r2SCAN gives MnCo3Ga2 (Cmmm) a formation energy from the elements of -0.20 eV atom⁻¹.

r2SCAN predicts that CaNb2O6 (P21/c) has a modulus of rigidity (G) of 66 GPa and an elastic modulus of 169 GPa.

r2SCAN+rVV10 predicts that rhombohedral La<sub>7</sub>CuBr<sub>12</sub> (R-3) has a mean atomic volume of 34.2 Å^3/atom.

r2SCAN+U gives alpha-AgVO3 (C2/c) a mass per unit volume of 4.75 g cm⁻³ and an energy relative to competing phases of 7 meV per atom. As measured, AgVO3 (orthorhombic) has a density of 5200 kg/m³.

the study of a defect (r2SCAN+rVV10, against HSE06's band edges) gives a Li interstitial defect (Li<sub>i</sub>) in tetragonal GaGe<sub>2</sub>Sb (I-42d) a ΔH<sub>f</sub> of the defect at E<sub>F</sub> = E<sub>VBM</sub> + E<sub>g</sub>/2 in its most favorable growth limit of 0.66 eV and a midgap interstitial formation energy E<sub>form</sub> relative to the elemental phase of -0.20 eV.

r2SCAN predicts that tetragonal YAg<sub>8</sub>(411) surface (I4/mmm) has a WF of 3.94 eV.

r2SCAN gives orthorhombic BaV<sub>3</sub>O<sub>6</sub> (Immm) a mass per unit volume of 5.42 g cm⁻³, an energy relative to competing phases of 256 meV per atom and a cohesive energy of the solid of 5.91 eV atom⁻¹.

r2SCAN predicts that hexagonal Zr<sub>6</sub>CoAs<sub>2</sub> (P-62m) has a F adsorption energy (r2SCAN) of -3.105 eV.

r2SCAN+rVV10 predicts that monoclinic Li<sub>2</sub>HfO<sub>3</sub>(100) surface (C2/m) has a surface energy γ of 0.81 J m-2.

r2SCAN predicts that cubic Ru<sub>3</sub>Ir (Fm-3m) has a mass per unit volume of 14.11 g cm⁻³, an energy relative to competing phases of 582 meV per atom, a cohesive energy of the solid of 5.98 eV atom⁻¹ and a DOS at E<sub>F</sub> of 1.09 per eV per atom.

r2SCAN gives CsCl-type YIn(110) surface (remark: on (110), next to In and Y) an energy barrier for N<sub>2</sub> dissociation from the molecularly adsorbed state (r²SCAN) of 1.08 eV, an activation barrier E<sub>a</sub> for dissociative adsorption of N<sub>2</sub>(g) calculated with the r2SCAN functional of 0.19 eV and a r2SCAN saddle-point energy for N<sub>2</sub> dissociation of 0.189 eV.

r2SCAN gives orthorhombic ordered V<sub>5</sub>Ge<sub>1.5</sub>Si<sub>1.5</sub> (Fmm2) (remark: the magnetic order is undecided) a highest magnetic moment on any atom of 0.68 μ_B, a spontaneous magnetization of 0.00 T, an abs((N_↑ − N_↓)/(N_↑ + N_↓)) at E<sub>F</sub> of 0.00 % and an energy of the lowest non-ferromagnetic order relative to the ferromagnetic state of -3 meV per magnetic atom.

r2SCAN predicts that cubic Sc<sub>3</sub>Ru<sub>4</sub>Al (Im-3m) has a formation energy from the elements of -0.59 eV atom⁻¹.

r2SCAN gives TiCoNi2 (Amm2) a mass per unit volume of 8.13 g cm⁻³, an energy relative to competing phases of 33 meV per atom, a cohesive energy of the solid of 5.02 eV atom⁻¹ and a DOS at E<sub>F</sub> of 0.40 per eV per atom.

r2SCAN predicts that rhombohedral SrNi<sub>4</sub>As<sub>2</sub> (R-3m) has a modulus of rigidity (G) of 33 GPa and an elastic modulus of 90 GPa.

HSE06 gives tetragonal BaZnAsF (P4/nmm) a magnetization M of 0.00 μB per atom.

r2SCAN+rVV10 predicts that monoclinic USb<sub>2</sub>O<sub>6</sub>(001) surface (C2/m) has a surface energy γ of 0.29 J m-2.

r2SCAN predicts that tetragonal PdPb<sub>2</sub> (I4/mcm) (treated as non-magnetic) has a formation energy from the elements of -0.22 eV atom⁻¹.

r2SCAN+rVV10 gives monoclinic KSbP<sub>2</sub>Se<sub>6</sub> (P2<sub>1</sub>) a magnetization M of 0.00 μB per atom.

PBEsol predicts that cubic Ti<sub>7</sub>MoN<sub>8</sub>(100) surface (Fm-3m) has a surface energy γ of 1.46 J m-2.

HSE06 gives hexagonal LiSiB (P6<sub>3</sub>mc) a computed smallest direct gap of 2.02 eV, a mass per unit volume of 2.48 g cm⁻³ and an energy relative to competing phases of 112 meV per atom.

r2SCAN predicts that orthorhombic GdFe<sub>2</sub>GeC (Cmcm) has a computed bandgap energy of 0.00 eV.

r2SCAN gives tetragonal SrPtSi<sub>3</sub> (I4mm) a mean atomic volume of 18.5 Å^3/atom.

r2SCAN gives Ag2BeSnTe4 (I-42m) a mass per unit volume of 5.84 g cm⁻³, an energy relative to competing phases of 32 meV per atom, a cohesive energy of the solid of 2.93 eV atom⁻¹ and a DOS at E<sub>F</sub> of 0.06 per eV per atom.